Relaxed structures from a DFT study of an O vacancy near the interface of amorphous ZrO2 on amorphous SiO2

They can include metastable forms and reference structures, such as a clean host or a free molecule. Learned potentials proposed many of the starting structures, and made any amorphous part.

A periodic cell (O149Si35Zr40, charge +2), relaxed in r2SCAN:
224
Lattice="11 0 0 0 11 0 0 0 24.5741" pbc="T T T"
O 7.109 3.527 0.036
Zr 3.332 10.821 0.077
Si 8.104 2.26 0.187
Zr 8.194 7.336 0.218
O 7.143 1.053 0.637
O 1.357 3.23 0.632
O 1.499 7.671 0.942
Zr 4.577 7.74 0.989
O 9.386 2.699 1.067
O 1.701 0.161 1.174
Zr 10.605 4.531 1.202
O 6.438 7.988 1.439
O 9.113 8.802 1.397
Zr 7.29 10.059 1.509
Zr 10.776 10.57 1.536
O 8.848 5.862 1.615
O 4.003 0.942 1.753
O 3.572 9.239 1.809
O 8.947 0.185 2.144
Zr 2.216 2.027 2.181
O 0.766 5.609 2.35
O 3.726 6.616 2.394
O 4.135 3.345 2.61
O 0.146 1.257 2.784
Zr 5.632 1.947 2.807
O 7.404 2.965 2.907
O 0.284 9.095 2.862
O 5.852 10.794 2.924
Zr 1.709 7.51 3.018
Zr 9.248 1.901 3.27
O 9.843 4.038 3.278
Zr 7.956 4.976 3.349
O 7.62 9.168 3.39
Zr 9.409 8.271 3.46
Zr 3.732 10.351 3.517
O 1.497 3.28 3.564
Zr 4.082 5.066 3.774
O 6.057 5.469 3.753
O 2.549 0.899 3.961
Zr 0.462 4.924 4.417
O 8.414 6.666 4.438
O 10.99 7.053 4.355
O 2.847 8.655 4.356
O 8.186 0.636 4.507
O 2.291 5.899 4.561
O 5.416 1.672 4.716
Zr 6.704 10.107 4.943
Zr 1.254 1.924 5.219
O 10.12 2.276 5.259
O 9.42 9.087 5.345
O 4.694 10.158 5.251
O 3.949 3.825 5.415
O 7.738 4.376 5.509
O 6.204 8.145 5.54
O 4.534 6.248 5.688
O 0.381 0.092 5.8
Zr 6.602 6.198 5.872
O 1.356 3.864 5.958
O 10.254 5.268 6.103
Zr 9.293 0.279 6.188
Zr 4.159 8.343 6.224
Zr 9.916 7.267 6.279
Zr 4.555 2.187 6.504
Zr 9.158 3.574 6.728
Zr 2.845 5.116 6.718
O 2.529 1.593 6.776
O 7.368 10.58 6.796
O 8.153 6.782 7.179
O 0.55 7.961 7.223
O 8.476 1.773 7.275
O 2.87 9.694 7.399
Zr 0.91 10.004 7.377
O 4.981 0.509 7.64
O 3.196 6.999 7.557
O 6.042 2.848 7.729
O 9.871 10.29 7.899
O 3.527 3.643 8.045
O 5.147 8.699 7.985
O 0.063 2.987 8.127
O 1.339 5.425 8.177
O 5.919 5.748 8.159
Zr 6.859 0.92 8.377
O 8.848 4.209 8.618
Zr 1.891 2.214 8.713
O 1.024 0.387 8.853
Zr 1.733 7.327 8.961
Zr 7.87 6.041 9.106
Zr 4.066 10.324 9.082
Zr 5.185 3.973 9.396
Zr 10.88 4.585 9.394
O 9.875 6.465 9.397
Zr 4.957 7.347 9.463
O 3.456 1.28 9.65
O 0.48 8.88 9.704
O 6.12 10.41 9.749
O 8.502 1.097 9.8
O 3.237 8.483 9.77
O 6.99 7.598 9.949
Zr 10.165 10.77 9.895
O 3.813 5.766 10.028
O 6.047 2.183 10.206
O 6.926 4.638 10.346
O 1.435 3.478 10.442
O 1.12 6.21 10.671
Zr 8.021 2.897 10.753
O 9.117 9.254 10.835
O 9.885 3.713 11.061
Zr 10.464 7.642 11.083
O 4.067 3.622 11.163
Zr 7.094 9.341 11.194
O 10.937 0.892 11.276
O 3.904 10.552 11.443
O 5.144 8.294 11.465
Zr 4.246 1.638 11.6
Zr 2.644 5.027 11.629
Zr 0.271 2.6 12.128
O 8.993 6.636 12.088
O 7.405 10.902 12.329
Si 4.215 9.275 12.386
O 2.422 1.928 12.551
O 7.96 2.424 12.636
O 0.427 7.879 12.754
O 5.516 1.582 13.09
O 3.552 5.905 13.144
Si 7.079 1.19 13.24
O 1.054 4.348 13.183
O 7.296 8.215 13.196
O 2.984 8.666 13.24
Si 8.434 7.064 13.524
O 5.262 9.741 13.575
O 0.361 1.845 13.985
Si 1.918 1.45 14.052
O 2.148 10.889 14.195
Si 0.112 7.643 14.314
O 7.74 5.887 14.379
Si 6.186 8.668 14.352
O 9.67 4.184 14.451
Si 4.345 6.045 14.538
O 9.506 7.826 14.478
Si 0.266 4.607 14.621
O 5.376 7.312 14.614
Si 2.379 9.365 14.589
O 7.497 0.904 14.77
O 5.089 4.621 14.796
O 0.479 6.183 14.859
O 2.804 2.258 15.113
O 1 8.72 15.114
Si 8.437 4.786 15.35
O 7.035 9.382 15.531
O 3.423 9.305 15.826
O 3.42 6.295 15.865
O 0.707 3.902 16.003
O 7.239 3.868 15.994
Si 7.603 10.865 15.979
Si 5.609 3.97 16.193
Si 3.36 2.069 16.618
O 4.912 2.54 16.555
O 9.231 5.479 16.587
O 9.11 10.919 16.595
O 3.019 0.56 17.07
O 0.209 1.504 17.13
O 6.652 0.349 17.189
Si 0.837 3.012 17.332
Si 4.122 6.275 17.331
Si 3.275 9.992 17.284
O 5.071 4.947 17.399
O 2.433 2.956 17.623
O 5.146 7.512 17.576
Si 9.889 0.771 17.733
O 7.518 6.736 18.034
Si 8.871 5.916 18.089
O 4.608 9.953 18.131
O 2.244 9.12 18.186
O 8.988 1.983 18.389
Si 6.053 10.508 18.407
O 2.986 6.506 18.465
O 0.043 3.616 18.633
Si 6.37 7.65 18.62
O 10.015 6.836 18.748
O 6.926 9.172 18.716
O 8.602 4.576 18.961
O 10.233 10.786 18.983
Si 9.544 3.296 19.165
Si 2.514 7.884 19.213
O 5.913 0.465 19.69
O 1.171 7.579 20.008
O 5.951 7.133 20.111
Si 10.6 7.357 20.151
O 3.622 8.312 20.345
Si 9.734 10.359 20.458
O 9.951 8.773 20.639
O 8.185 10.714 20.745
O 9.46 3.02 20.788
Si 6.81 0.492 20.998
Si 4.741 7.456 21.127
O 10.337 6.193 21.272
O 7.011 2.054 21.352
O 10.488 0.293 21.574
O 4.034 6.071 21.626
Si 8.228 2.975 21.8
O 6.051 10.804 22.247
O 7.597 4.373 22.282
O 5.372 8.248 22.425
Si 10.428 1.129 22.937
O 0.54 2.295 22.887
Si 10.638 6.365 22.853
O 1.126 7.034 22.909
O 2.464 4.202 22.974
Si 3.698 5.256 22.971
O 8.883 2.078 23.147
Si 6.087 9.502 23.182
O 5.001 4.375 23.351
O 9.566 7.401 23.438
Si 6.586 4.636 23.549
Si 1.861 2.842 23.665
O 2.749 9.066 23.726
O 2.932 1.63 23.786
O 10.573 5.075 23.849
O 7.497 9.198 23.91
Si 2.069 7.635 24.039
O 6.707 6.129 24.091
O 3.407 6.509 24.078
O 10.375 0.186 24.203
O 5.215 9.851 24.533

A periodic cell (O149Si35Zr40), relaxed in r2SCAN:
224
Lattice="11 0 0 0 11 0 0 0 24.5741" pbc="T T T"
Zr 3.217 10.753 0.041
Zr 8.056 7.4 0.228
Si 7.897 2.472 0.306
O 6.946 3.813 0.336
O 1.15 3.295 0.592
O 6.906 1.314 0.912
Zr 4.516 7.724 0.854
O 1.332 7.739 0.957
O 9.237 2.841 1.162
Zr 10.559 4.56 1.19
O 1.743 0.036 1.373
O 6.349 8.149 1.395
O 9.069 8.797 1.368
Zr 7.232 10.146 1.484
Zr 10.752 10.513 1.459
O 8.761 5.963 1.633
O 3.995 0.9 1.834
O 3.611 9.217 1.782
O 8.92 0.256 1.961
Zr 2.225 2.034 2.05
O 3.68 6.616 2.321
O 0.731 5.643 2.351
O 4.143 3.378 2.566
O 0.12 1.314 2.705
Zr 5.622 1.954 2.726
O 0.206 9.082 2.893
O 5.831 10.789 2.931
O 7.374 3.008 3.047
Zr 1.663 7.529 3.013
Zr 9.253 1.923 3.199
O 9.819 4.098 3.296
Zr 7.914 4.979 3.306
Zr 9.361 8.238 3.413
O 7.624 9.213 3.358
Zr 3.696 10.387 3.442
O 1.502 3.311 3.506
Zr 4.066 5.094 3.704
O 6.032 5.538 3.724
O 2.551 0.96 3.935
O 2.799 8.667 4.341
O 8.223 0.605 4.432
Zr 0.457 4.925 4.392
O 10.967 7.043 4.366
O 2.292 5.907 4.546
O 8.377 6.664 4.46
O 5.463 1.632 4.702
Zr 6.661 10.152 4.889
Zr 1.254 1.95 5.135
O 10.105 2.3 5.226
O 4.644 10.171 5.211
O 9.408 9.071 5.329
O 3.985 3.846 5.389
O 7.674 4.4 5.537
O 6.184 8.189 5.501
O 0.372 0.108 5.724
O 4.525 6.279 5.661
Zr 6.593 6.236 5.827
O 1.372 3.867 5.934
Zr 9.286 0.286 6.124
O 10.244 5.257 6.105
Zr 9.901 7.274 6.247
Zr 4.142 8.363 6.163
Zr 4.569 2.172 6.42
O 2.533 1.593 6.725
Zr 9.118 3.587 6.668
Zr 2.861 5.119 6.673
O 7.357 10.604 6.752
O 8.484 1.769 7.244
O 8.136 6.798 7.173
O 0.544 7.976 7.202
Zr 0.914 10.022 7.285
O 2.867 9.684 7.382
O 3.203 7 7.539
O 4.968 0.508 7.627
O 6.041 2.831 7.704
O 9.891 10.292 7.852
O 3.526 3.645 8.029
O 5.143 8.695 7.957
O 0.091 2.97 8.139
O 1.343 5.433 8.155
O 5.905 5.737 8.161
Zr 6.861 0.912 8.332
O 8.862 4.194 8.596
Zr 1.917 2.207 8.65
O 1.051 0.365 8.796
Zr 1.731 7.339 8.913
Zr 7.876 6.022 9.074
Zr 4.059 10.32 9.052
Zr 5.19 3.955 9.361
Zr 10.898 4.576 9.366
O 9.875 6.455 9.398
Zr 4.958 7.345 9.425
O 3.452 1.269 9.659
O 0.483 8.878 9.708
O 6.118 10.395 9.722
O 8.508 1.069 9.763
O 3.239 8.479 9.755
Zr 10.195 10.741 9.843
O 6.989 7.572 9.94
O 3.824 5.758 10.02
O 6.054 2.168 10.189
O 6.942 4.612 10.319
O 1.463 3.484 10.437
Zr 8.046 2.876 10.7
O 1.136 6.216 10.651
O 9.129 9.231 10.803
O 9.908 3.692 11.039
Zr 10.495 7.63 11.075
Zr 7.105 9.329 11.146
O 10.959 0.884 11.224
O 4.086 3.616 11.16
O 5.151 8.294 11.465
O 3.916 10.55 11.47
Zr 4.271 1.631 11.588
Zr 2.661 5.029 11.589
Zr 0.301 2.583 12.093
O 9.056 6.595 12.098
O 7.424 10.879 12.294
Si 4.249 9.278 12.406
O 2.453 1.901 12.573
O 7.989 2.401 12.59
O 0.469 7.889 12.755
O 5.553 1.566 13.083
O 3.541 5.926 13.125
O 7.33 8.178 13.149
Si 7.118 1.169 13.206
O 1.049 4.313 13.203
O 3.045 8.68 13.311
Si 8.478 7.049 13.513
O 5.319 9.737 13.582
O 0.356 1.812 13.955
Si 1.914 1.438 14.065
Si 0.153 7.632 14.31
Si 6.247 8.644 14.32
O 2.154 10.882 14.266
O 7.756 5.886 14.37
O 9.654 4.153 14.45
Si 4.335 6.069 14.515
O 9.543 7.828 14.465
Si 0.25 4.578 14.632
O 5.406 7.305 14.597
O 7.584 0.87 14.724
Si 2.436 9.366 14.664
O 5.046 4.629 14.782
O 0.468 6.158 14.851
O 1.063 8.669 15.146
O 2.755 2.264 15.152
Si 8.415 4.758 15.335
O 7.15 9.328 15.472
O 3.419 6.353 15.844
O 3.479 9.349 15.912
Si 7.619 10.84 15.947
O 7.194 3.85 15.953
O 0.653 3.912 16.05
Si 5.572 3.988 16.18
O 4.863 2.578 16.578
O 9.179 5.428 16.591
Si 3.315 2.095 16.658
O 9.047 10.957 16.714
O 6.498 0.252 17.024
O 3.03 0.586 17.136
O 0.149 1.54 17.166
Si 4.115 6.325 17.315
Si 0.777 3.038 17.399
O 5.059 4.993 17.373
Si 3.322 10.028 17.384
O 5.143 7.559 17.57
O 2.383 2.978 17.659
Si 9.898 0.753 17.852
Si 8.827 5.822 18.107
O 7.476 6.654 18.089
O 2.261 9.139 18.227
O 4.599 10.039 18.34
Si 6.121 10.492 18.383
O 2.987 6.534 18.459
O 9.037 1.905 18.648
Si 6.361 7.632 18.636
O 0.013 3.615 18.73
O 10.018 6.711 18.711
O 6.971 9.134 18.653
O 8.549 4.49 18.972
O 10.375 10.701 18.981
Si 2.494 7.888 19.243
Si 9.538 3.283 19.367
O 6.348 0.498 19.581
O 1.125 7.558 19.974
O 5.888 7.158 20.119
Si 10.559 7.284 20.112
O 3.562 8.299 20.408
O 9.819 8.66 20.531
Si 10.021 10.274 20.515
O 8.614 10.969 20.948
Si 7.133 0.598 20.962
O 9.45 3.201 21.002
O 7.076 2.184 21.234
O 10.335 6.137 21.25
Si 4.72 7.493 21.19
O 0.212 10.731 21.489
O 4.026 6.121 21.75
Si 8.169 3.08 21.995
O 6.253 10.839 22.084
O 7.443 4.486 22.437
O 5.412 8.349 22.404
Si 10.516 6.4 22.837
Si 0.86 0.196 22.944
O 0.817 1.901 22.852
O 2.376 4.11 22.86
O 0.95 7.192 22.94
Si 3.586 5.178 22.994
Si 6.117 9.642 23.127
O 9.292 7.311 23.317
O 8.461 2.263 23.374
O 4.885 4.316 23.402
Si 1.822 2.813 23.708
Si 6.419 4.745 23.687
O 10.534 5.138 23.857
O 3.069 8.702 23.889
O 7.484 9.314 23.933
Si 1.986 7.518 24.104
O 10.731 10.737 24.082
O 3.145 6.254 24.184
O 6.381 6.276 24.19
O 2.996 1.887 24.361
O 5.21 10.116 24.399

A periodic cell (O149Si35Zr40, charge -2), relaxed in r2SCAN:
224
Lattice="11 0 0 0 11 0 0 0 24.5741" pbc="T T T"
O 6.962 3.606 0.108
Zr 3.304 10.886 0.145
Si 7.982 2.345 0.245
Zr 7.995 7.29 0.243
O 1.181 3.343 0.6
Zr 4.267 7.7 0.814
O 7.039 1.201 0.952
O 0.933 8.277 1.016
O 9.29 2.77 1.118
O 1.55 0.308 1.198
Zr 10.53 4.597 1.203
O 6.202 8.049 1.214
O 9.083 8.673 1.408
Zr 10.87 10.199 1.385
O 8.674 5.755 1.485
Zr 7.285 10.075 1.504
O 3.435 9.333 1.813
O 9.156 0.141 1.872
O 3.973 0.913 1.868
Zr 2.272 2.184 2.095
O 0.609 5.852 2.279
O 3.456 6.716 2.387
O 4.214 3.381 2.522
Zr 5.675 1.956 2.75
O 5.824 10.79 2.935
O 0.247 1.627 3.007
O 7.391 3.019 2.986
Zr 1.599 7.627 3.121
O 0.21 9.372 3.144
Zr 9.296 1.917 3.155
O 9.826 4.108 3.288
Zr 7.891 4.995 3.293
O 7.516 9.126 3.307
O 1.737 3.612 3.459
Zr 3.689 10.445 3.51
O 5.95 5.534 3.627
Zr 9.378 8.43 3.59
Zr 3.966 5.088 3.692
O 2.578 1.05 3.954
O 8.215 0.581 4.335
Zr 0.433 5.076 4.349
O 8.35 6.691 4.448
O 10.966 7.167 4.417
O 2.756 8.771 4.446
O 2.281 6.018 4.641
O 5.441 1.689 4.705
Zr 6.672 10.139 4.891
Zr 1.123 2.062 5.02
O 9.953 2.323 5.274
O 4.664 10.214 5.258
O 3.933 3.888 5.383
O 7.586 4.388 5.485
O 6.167 8.224 5.516
O 9.142 9.209 5.477
O 0.284 0.186 5.664
O 4.52 6.319 5.662
Zr 6.573 6.25 5.731
O 1.304 3.881 5.918
Zr 9.199 0.376 6.136
O 10.156 5.248 6.075
Zr 9.825 7.294 6.218
Zr 4.132 8.389 6.179
Zr 4.471 2.2 6.401
Zr 2.76 5.188 6.632
O 2.435 1.602 6.695
Zr 9.022 3.649 6.65
O 7.255 10.709 6.76
O 8.044 6.706 7.174
O 0.461 8.107 7.199
Zr 0.895 10.14 7.204
O 8.384 1.838 7.288
O 2.823 9.7 7.389
O 4.87 0.562 7.648
O 3.166 7.037 7.562
O 5.935 2.88 7.706
O 9.887 10.415 7.853
O 3.433 3.683 8.031
O 5.095 8.749 7.987
O 1.234 5.522 8.134
O 0.045 2.999 8.193
Zr 6.773 0.971 8.339
O 5.789 5.751 8.257
Zr 1.874 2.246 8.591
O 8.81 4.21 8.634
O 1.065 0.365 8.812
Zr 1.643 7.426 8.871
Zr 7.788 6.022 9.08
Zr 3.965 10.365 9.052
Zr 5.102 3.998 9.359
Zr 10.847 4.629 9.375
Zr 4.887 7.378 9.425
O 9.776 6.483 9.465
O 3.399 1.332 9.677
O 6.042 10.441 9.739
O 8.441 1.073 9.781
O 3.164 8.517 9.772
O 0.407 8.915 9.779
Zr 10.176 10.749 9.835
O 6.928 7.604 9.945
O 3.757 5.794 10.057
O 5.994 2.2 10.2
O 6.881 4.618 10.345
O 1.422 3.553 10.46
O 1.077 6.272 10.642
Zr 8.017 2.902 10.67
O 9.068 9.257 10.811
O 9.866 3.733 11.065
Zr 10.43 7.644 11.094
Zr 7.049 9.367 11.113
O 10.903 0.923 11.223
O 4.032 3.66 11.201
O 5.101 8.323 11.476
O 3.858 10.589 11.479
Zr 4.249 1.675 11.566
Zr 2.605 5.081 11.588
Zr 0.275 2.62 12.063
O 9.014 6.604 12.171
O 7.358 10.875 12.334
Si 4.19 9.31 12.394
O 2.411 1.902 12.555
O 7.952 2.413 12.57
O 0.415 7.89 12.788
O 5.51 1.598 13.098
Si 7.073 1.199 13.197
O 1.014 4.356 13.203
O 3.491 5.93 13.185
O 7.279 8.199 13.174
O 2.97 8.696 13.271
Si 8.429 7.085 13.564
O 5.233 9.758 13.603
Si 1.874 1.443 14.035
O 0.33 1.866 13.956
Si 0.096 7.642 14.336
Si 6.185 8.678 14.318
O 2.057 10.88 14.267
O 9.637 4.166 14.492
O 7.74 5.928 14.463
Si 4.321 6.07 14.545
O 9.493 7.873 14.518
Si 0.234 4.591 14.63
O 5.366 7.329 14.617
Si 2.37 9.365 14.628
O 7.549 0.92 14.726
O 5.071 4.643 14.8
O 0.408 6.171 14.894
O 2.773 2.217 15.121
O 1.022 8.667 15.171
Si 8.418 4.778 15.384
O 7.081 9.38 15.474
O 3.445 9.323 15.849
O 3.455 6.322 15.92
Si 7.66 10.862 15.913
O 7.216 3.834 15.973
O 0.693 3.912 16.03
Si 5.597 3.955 16.172
O 4.919 2.516 16.509
Si 3.372 2.047 16.604
O 9.157 10.918 16.559
O 9.176 5.411 16.664
O 6.693 0.304 17.121
O 3.096 0.553 17.132
O 0.259 1.486 17.076
Si 0.863 2.993 17.336
Si 3.364 9.985 17.323
O 5.077 4.899 17.409
Si 4.193 6.27 17.367
O 2.466 2.954 17.605
O 5.284 7.447 17.607
Si 9.991 0.693 17.721
Si 8.92 5.75 18.211
O 2.33 9.122 18.225
O 4.716 9.926 18.153
O 7.567 6.559 18.336
Si 6.202 10.431 18.367
O 9.132 1.838 18.526
O 3.095 6.531 18.526
O 7.07 9.086 18.641
O 0.131 3.521 18.695
Si 6.441 7.591 18.732
O 10.143 6.64 18.753
O 10.44 10.625 18.851
O 8.698 4.393 19.053
Si 9.675 3.15 19.336
Si 2.59 7.9 19.273
O 6.252 0.359 19.648
O 1.235 7.543 20.012
Si 10.674 7.247 20.148
O 5.929 7.233 20.228
O 3.638 8.394 20.416
Si 10.102 10.26 20.404
O 9.961 8.652 20.519
O 8.658 10.871 20.814
Si 7.179 0.502 20.937
O 9.685 2.929 20.951
O 7.241 2.088 21.141
O 10.426 6.14 21.301
Si 4.72 7.538 21.272
O 0.276 10.871 21.334
O 3.962 6.192 21.747
Si 8.396 2.871 21.946
O 6.366 10.811 22.133
O 7.772 4.316 22.308
O 5.365 8.384 22.517
Si 1.23 0.204 22.65
O 2.497 4.139 22.916
O 5.118 4.203 22.931
Si 10.529 6.429 22.901
O 0.9 1.839 22.956
Si 3.793 5.154 23.009
O 0.913 7.305 23.065
Si 6.14 9.653 23.205
O 8.599 2.023 23.331
O 9.297 7.341 23.348
Si 6.608 4.588 23.429
Si 1.904 2.864 23.758
O 10.572 5.125 23.839
O 0.435 9.933 23.752
O 6.661 6.109 23.876
Si 1.312 8.51 24.036
O 2.902 8.826 23.966
O 7.514 9.329 23.993
O 3.758 6.06 24.329
O 3.115 1.987 24.399
O 5.214 10.212 24.416

A periodic cell (O149Si35Zr40, charge +2), relaxed in HSE06:
224
Lattice="11 0 0 0 11 0 0 0 24.5741" pbc="T T T"
Si 8.115 2.236 0.146
Zr 3.329 10.835 0.113
Zr 8.164 7.343 0.21
O 7.192 1.001 0.56
O 1.333 3.228 0.638
O 1.586 7.658 0.975
Zr 4.528 7.769 1.014
O 9.363 2.708 1.056
O 1.688 0.163 1.196
Zr 10.569 4.544 1.2
O 6.395 7.995 1.401
O 9.061 8.813 1.395
Zr 7.27 10.068 1.497
Zr 10.754 10.59 1.528
O 8.824 5.867 1.624
O 3.972 0.979 1.791
O 3.602 9.303 1.817
O 8.932 0.186 2.144
Zr 2.168 2.026 2.193
O 0.731 5.609 2.346
O 3.726 6.649 2.43
O 4.113 3.383 2.65
O 0.111 1.262 2.761
O 0.244 9.081 2.816
Zr 5.586 1.982 2.86
O 7.375 2.966 2.909
O 5.848 10.841 2.929
Zr 1.68 7.514 3.038
Zr 9.219 1.901 3.252
O 9.815 4.037 3.269
Zr 7.947 4.977 3.354
Zr 9.375 8.287 3.444
O 7.586 9.176 3.376
Zr 3.708 10.383 3.529
O 1.444 3.268 3.569
Zr 4.081 5.1 3.793
O 6.055 5.475 3.772
O 2.503 0.909 3.973
O 10.963 7.063 4.332
O 2.814 8.686 4.335
Zr 0.446 4.927 4.395
O 8.39 6.684 4.421
O 8.175 0.643 4.499
O 2.267 5.907 4.551
O 5.355 1.692 4.743
Zr 6.692 10.114 4.925
Zr 1.224 1.94 5.229
O 10.097 2.281 5.245
O 4.688 10.146 5.229
O 9.402 9.09 5.321
O 3.936 3.862 5.435
O 7.735 4.399 5.5
O 6.191 8.162 5.544
O 4.524 6.277 5.68
O 0.352 0.119 5.816
Zr 6.593 6.228 5.85
O 1.338 3.883 5.939
O 10.239 5.28 6.059
Zr 9.265 0.307 6.183
Zr 9.898 7.273 6.24
Zr 4.143 8.356 6.217
Zr 4.514 2.223 6.528
Zr 9.152 3.594 6.702
Zr 2.814 5.128 6.711
O 2.501 1.626 6.78
O 7.351 10.611 6.772
O 8.152 6.782 7.157
O 0.504 7.982 7.205
O 8.449 1.804 7.253
O 2.833 9.701 7.395
Zr 0.873 10.017 7.377
O 3.154 7.012 7.52
O 4.959 0.526 7.628
O 6.007 2.86 7.733
O 9.845 10.316 7.884
O 3.504 3.663 8.046
O 5.112 8.701 7.968
O 0.064 3.014 8.12
O 1.312 5.454 8.163
O 5.907 5.768 8.16
Zr 6.833 0.935 8.353
O 8.861 4.249 8.569
Zr 1.867 2.22 8.71
O 0.98 0.41 8.834
Zr 1.711 7.354 8.928
Zr 7.856 6.044 9.078
Zr 4.056 10.325 9.057
Zr 5.176 3.99 9.389
Zr 10.866 4.602 9.381
O 9.849 6.464 9.418
Zr 4.949 7.357 9.452
O 3.422 1.267 9.63
O 3.229 8.481 9.743
O 0.461 8.894 9.671
O 6.111 10.412 9.708
O 8.47 1.104 9.771
O 6.973 7.596 9.929
Zr 10.137 10.79 9.873
O 3.836 5.773 10.026
O 6.021 2.194 10.192
O 6.935 4.624 10.306
O 1.419 3.503 10.424
O 1.123 6.239 10.64
Zr 8.002 2.884 10.742
O 9.104 9.267 10.802
O 9.867 3.692 11.022
O 4.038 3.623 11.13
Zr 10.452 7.662 11.059
O 10.897 0.917 11.242
Zr 7.084 9.347 11.152
O 5.141 8.319 11.436
O 3.905 10.563 11.413
Zr 4.229 1.645 11.566
Zr 2.638 5.047 11.593
Zr 0.272 2.61 12.092
O 8.997 6.662 12.075
O 7.371 10.896 12.291
Si 4.21 9.292 12.363
O 2.407 1.925 12.519
O 7.924 2.412 12.608
O 0.409 7.899 12.725
O 5.489 1.572 13.053
O 1.024 4.356 13.147
O 3.534 5.898 13.118
Si 7.048 1.177 13.21
O 7.286 8.226 13.161
O 2.977 8.686 13.213
Si 8.43 7.088 13.503
O 5.248 9.746 13.558
O 0.348 1.861 13.94
Si 1.898 1.453 14.018
O 2.106 10.891 14.162
Si 0.098 7.655 14.282
Si 6.177 8.67 14.318
O 9.647 4.197 14.443
O 7.74 5.913 14.36
Si 4.333 6.05 14.508
O 9.497 7.854 14.454
Si 0.243 4.614 14.588
O 5.365 7.315 14.57
Si 2.363 9.375 14.562
O 7.476 0.887 14.734
O 5.075 4.63 14.77
O 0.452 6.19 14.817
O 2.789 2.241 15.086
O 0.995 8.715 15.086
Si 8.421 4.811 15.337
O 7.029 9.374 15.497
O 3.42 6.309 15.837
O 3.397 9.329 15.804
Si 7.594 10.856 15.948
O 0.696 3.91 15.965
O 7.22 3.893 15.969
Si 5.592 3.98 16.165
O 4.894 2.55 16.52
Si 3.347 2.072 16.59
O 9.207 5.502 16.577
O 9.098 10.921 16.567
O 3.013 0.572 17.065
O 0.196 1.511 17.087
O 6.64 0.331 17.156
Si 0.824 3.016 17.291
Si 4.114 6.28 17.305
Si 3.26 10.003 17.267
O 5.05 4.947 17.371
O 2.417 2.963 17.584
O 5.146 7.504 17.564
Si 9.885 0.774 17.697
Si 8.862 5.916 18.088
O 7.511 6.732 18.058
O 4.596 9.952 18.106
O 2.235 9.128 18.172
O 8.984 1.984 18.348
O 2.975 6.518 18.431
Si 6.042 10.502 18.38
O 0.035 3.613 18.594
Si 6.355 7.647 18.619
O 6.906 9.168 18.703
O 10.004 6.824 18.759
O 8.6 4.565 18.939
O 10.243 10.805 18.955
Si 9.542 3.287 19.131
Si 2.506 7.887 19.19
O 5.92 0.464 19.659
O 1.17 7.566 19.986
O 5.931 7.139 20.108
Si 10.601 7.362 20.148
O 3.607 8.31 20.327
Si 9.75 10.371 20.429
O 9.972 8.79 20.612
O 9.466 3.001 20.749
O 8.2 10.715 20.703
Si 6.819 0.474 20.965
Si 4.72 7.459 21.119
O 7.025 2.028 21.337
O 10.337 6.228 21.296
O 10.498 0.292 21.558
O 4.008 6.077 21.617
Si 8.242 2.952 21.767
O 7.607 4.346 22.24
O 6.063 10.775 22.201
O 5.344 8.247 22.419
Si 10.449 1.128 22.92
O 0.564 2.288 22.876
Si 10.632 6.397 22.876
O 1.121 7.057 22.941
O 2.478 4.204 23.003
Si 3.705 5.262 22.968
O 8.912 2.075 23.118
Si 6.067 9.5 23.166
O 5.016 4.39 23.32
Si 6.605 4.611 23.509
O 9.571 7.429 23.473
Si 1.864 2.845 23.681
O 2.931 1.634 23.824
O 2.753 9.081 23.761
O 10.565 5.104 23.866
O 7.467 9.179 23.901
O 6.771 6.091 24.054
O 3.427 6.522 24.073
Si 2.088 7.641 24.05
O 10.394 0.196 24.193
O 5.201 9.888 24.506
O 7.099 3.479 24.555
